First-principles data

crystal  space group  theory  density [g/cm³]  energy above competing phases [meV/atom]  states at Fermi level [per eV per atom]
BiLu2Sm2Sb  No. 107  DFT (r2SCAN)  9.40  51  0.89